Compound & Space group & System & Functional & Remark & Result \\
\hline
SiH* adlayer on Sc–Si-terminated ScSi(010) (axis lengths c < a < b) & - & in-plane cell area 1.16 nm² & rev-vdW-DF2 & not checked against measurements & integral formation energy per adsorbate at 0.9 nm⁻², SiH$_{4}$(g)/H$_{2}$(g) references -0.84 eV; integral formation energy per adsorbate at 3.4 nm⁻², SiH$_{4}$(g)/H$_{2}$(g) references -0.64 eV; integral formation energy per adsorbate at 4.3 nm⁻², SiH$_{4}$(g)/H$_{2}$(g) references -0.51 eV; integral formation energy per adsorbate at 6.9 nm⁻², SiH$_{4}$(g)/H$_{2}$(g) references -0.37 eV; integral formation energy per adsorbate at 8.6 nm⁻², SiH$_{4}$(g)/H$_{2}$(g) references -0.34 eV; integral formation energy per adsorbate at 10.3 nm⁻², SiH$_{4}$(g)/H$_{2}$(g) references -0.29 eV \\
wurtzite GaN alloyed with Dy at 33.3% of the cation sites & - & unstressed, disorder represented by a single Ga$_{32}$Dy$_{16}$N$_{48}$ quasirandom cell & r2SCAN+rVV10 & not checked against measurements & thickness coupling coefficient kt² 9.4 % \\
Pca2₁ HfO$_{2}$ with 6.25% La on cation sites, compensated by vacancies on 1.56% of O sites & - & (111) film, equibiaxial strain 0%, one SQS realization, cell contents Hf$_{30}$La$_{2}$O$_{63}$ & r2SCAN & not checked against measurements & unit-cell dimension a 5.277 Å; b-axis length 5.059 Å; lattice constant c 5.111 Å \\
zincite (zinc monoxide) & - & defect pair of a Zn-site vacancy and an In dopant on a Zn site, charge -1, atom: In with 4 O at 1.99 to 2.20 Å, part of the defect & r2SCAN & - & ground-state Bader charge of In 1.83 e \\
beta-Si3N4 & P63/m & Re on Si's site, net spin 1 μB at charge 0 and 0 μB at charge -1 & HISS & such values missed their lab check & emission FWHM at 0 K for electron capture in charge state 0 0.51 eV; full width at half maximum of the emission band at 0 K for hole capture at charge -1 0.50 eV \\
reaction of [Cu(H$_{2}$O)$_{4}$]⁺ with C$_{2}$H$_{3}$N in water to give [Cu(C$_{2}$H$_{3}$N)(H$_{2}$O)$_{3}$]⁺ and H$_{2}$O & - & ligand, in any protonation state: acetonitrile & LC-ωPBE-D3(BJ)/SMD//B3LYP-D4 with no outer waters & the same calculation in ωB97M-V/SMD missed its lab check; the method's mean absolute error on like measurements is 8.8 log units & log K for binding at 25 °C 5.5 \\
AlH$_{2}$(N(CH$_{3}$)$_{2}$) adsorbed at the Al-terminated (100) face of RuAl & - & - & rev-vdW-DF2 & this method missed its lab check & E$_{ads}$ (negative if bound) -2.71 eV; formation energy referenced to solid Al and gas-phase CH$_{4}$, NH$_{3}$ and H$_{2}$ -0.34 eV \\
amorphous Si$_{40}$C$_{44}$H$_{60}$ (SiC:H, [H] = 42 at.%) & - & reaction Si-C + HF → Si-F + H-C of one molecule with one Si-C bond, one site picked for a low TS, d(Si–C) = 1.9 Å, CN(attacked Si) = 4 C, CN(leaving C) = 4 Si, ∠Si–C–Si = 84°, 104°, 136° to the bond & r2SCAN+rVV10 & this method missed its lab check on reaction energies; the glass is a bond-switching model & overall reaction energy from the free gas molecule and guest-free glass to the product (negative if downhill) -1.15 eV \\